HSE gives the (11-1) surface of Ag4P2S7 [C2/c] (ending in Ag over S, from the bulk band edges) a CBM depth below vacuum of 3.07 eV.

r²SCAN predicts that MgSiTeO6(0001) surface [No. 163] (terminated by half a plane of Mg over 3 O, from the bulk band edges) has a CBM depth below vacuum of 2.78 eV.

HSE predicts that potassium amide(001) surface [No. 11] (terminated by 2 H over N, from the bulk band edges) has a CBM depth below vacuum of 0.94 eV.

r2SCAN+rVV10 gives HgCd3Te4(210) surface [No. 215] (terminated by half a plane of Cd over half a plane of Te, Cd (out of HgCd) and 2 Te, from the bulk band edges) a CBM depth below vacuum of 4.45 eV.

HSE predicts that double perovskite La2NiRuO6(001) surface (terminated by La2O2 over 2 O, from the bulk band edges) has a CBM depth below vacuum of 1.60 eV.

r2SCAN+rVV10 gives Ba12FeSi3S20(012) surface [No. 6] (terminated by Ba over Ba and S, from the bulk band edges) a CBM depth below vacuum of 3.90 eV.

When BaTiO3 (P4mm) is measured, the electron affinity is 3.82 eV. HSE predicts that BTO(100) surface [No. 38] (terminated by TiO2 over BaO, from the bulk band edges) has a CBM depth below vacuum of 3.62 eV.

HSE gives the (11-20) surface of ZrNb3O6 [R-3] (ending in O over O, NbO and NbO, from the bulk band edges) a CBM depth below vacuum of 3.62 eV.

HSE predicts that CdBeS2(001) surface [No. 122] (terminated by Be (out of CdBe) over 2 S, from the bulk band edges) has a CBM depth below vacuum of 3.15 eV.

HSE predicts that Ag2MgSiS4(110) surface [No. 82] (terminated by half a plane of AgMg over S, from the bulk band edges) has a CBM depth below vacuum of 3.97 eV.

HSE gives the (110) surface of Sr2TaMoO6 [I4/m] (ending in O over TaMoO2, from the bulk band edges) a CBM depth below vacuum of 2.03 eV.

r2SCAN+rVV10 predicts that AsPO4(011) surface [No. 62] (terminated by As over O, from the bulk band edges) has a CBM depth below vacuum of 2.86 eV.

r²SCAN predicts that silver indium diphosphate(11-1) surface [No. 14] (terminated by 2 O (out of 5 O) over O (out of PO2), P, Ag, Ag, O, PO (out of PO2), 3 O (out of 5 O) and O, from the bulk band edges) has a CBM depth below vacuum of 5.07 eV.

HSE gives the (0001) surface of YZnPO [R-3m] (ending in Zn over P, from the bulk band edges) a CBM depth below vacuum of 2.48 eV.

HSE gives Ca3CuIrO6(110) surface [No. 15] (terminated by O over Ca, from the bulk band edges) a CBM depth below vacuum of 2.90 eV.

r²SCAN predicts that hafnium selenite(10-2) surface [No. 14] (terminated by O over O and O, from the bulk band edges) has a CBM depth below vacuum of 3.64 eV.